In1 O2 P1 (R-3m)
functional: r²SCAN
lowest ω_opt(Γ) (< 0 if imaginary): -333.4 cm-1

Mg1 Se3 Zn2 (P3m1)
functional: DFT-LDA
lowest ω_opt(Γ) (< 0 if imaginary): 44.56 cm-1